Simulation summary

We ran rev-vdW-DF2 on a neutral vacant Sc site in Ge2Sc2Te5 (space group P-3m1, No. 164) (36 atoms/cell) and found that its mean outward displacement of first-shell atoms from the defect site is 0.004 angstrom and its largest atomic shift in the host crystal is 0.408 angstrom.

When a neutral vacant Ti site (site 2 of 3) in ordered Zr0.25Ti0.75O2 (space group Cm, No. 8) (36 atoms/cell) is calculated with PBEsol, the mean outward displacement of first-shell atoms from the defect site is 0.137 angstrom and the largest atomic shift in the host crystal is 0.582 angstrom.

When a Zn-for-Ga substitution in ordered Ga0.5Al0.5As (space group Pmn21, No. 31) (1-in-8 replacement) is calculated with AM05 (remark: doubtful: it includes the strain energy of another functional's geometry), the energy of substitution is 1.07 eV.

We ran LDA on a neutral interstitial F atom in CeO2 (space group I41/amd, No. 141) (30 atoms/cell) and found that its largest atomic shift in the host crystal is 0.483 angstrom.

We ran PBE on a neutral vacant O site in GeHfO4 (space group I41/a, No. 88) (vs. pure elements, 24 atoms/cell) and found that its formation energy is 3.83 eV.

When Al5As2InP4 (space group Cm, No. 8) is calculated with PET-MAD-S 1.6+D3(BJ) (machine-learned potential), the longitudinal wave velocity of the polycrystalline aggregate is 6.296 km/s, the aggregate shear-wave velocity VS is 3.546 km/s and the Debye temperature ΘD from the average sound velocity is 420.2 K.

When a neutral Co antisite on the Ce site in CeCo2Si2 (space group I4/mmm, No. 139) (vs. pure elements, 25 atoms/cell) is calculated with PBEsol, the formation energy is 3.63 eV.

We ran HSE06@PBE on an isolated sheet of As2S3 (space group P21/c, No. 14) (number of layers: 2) and found that its CBM depth below vacuum is 3.70 eV.

We ran RPBE on the (010) surface plane of ordered Sn0.25Si0.75 (space group Fmm2, No. 42) (H-passivated thin film, t = 9.6 Å) and found that its E_vac − E_VBM is 4.41 eV.

We ran PBEsol on a neutral vacant Mn site in L21 InMnNi2 (32 atoms/cell) and found that its mean outward displacement of first-shell atoms from the defect site is 0.044 angstrom and its largest atomic shift in the host crystal is 0.050 angstrom.

We ran PBE on the (010) surface of C54 TiGe2 (space group Fddd) (13.0 Å film) and found that its density of states within about 0.2 eV of the Fermi energy is 0.485 states/eV per atom.

We ran vdW-DF2 on a sheet of TiSSe (space group P3m1) (4 layers) and found that its density of states within about 0.2 eV of the Fermi energy is 0.220 states/eV per atom.

When Se2Ta (space group P63/mmc, No. 194) is calculated with optB88-vdW (remark: doubtful), the density of states within about 0.4 eV of the Fermi energy is 0.650 states/eV per atom.

When a neutral vacant O site (site 2 of 2) in ordered Hf0.5Zr0.5GeO4 (space group C2, No. 5) (vs. pure elements, 24 atoms/cell) is calculated with PBE (remark: doubtful: it relaxed to a cell whose proportions differ from the given one's by over 8%), the formation energy is 3.80 eV.

We ran vdW-DF2 on a neutral Te antisite on the Se site in ordered GaTe0.5Se0.5 (space group P-6m2, No. 187) (vs. pure elements, 32 atoms/cell) (remark: doubtful: it includes the strain energy of another functional's geometry) and found that its formation energy is 0.80 eV.

We ran rev-vdW-DF2 on CuSn3O4 (space group I4mm) and found that its volume is 17.4 Å³ per atom.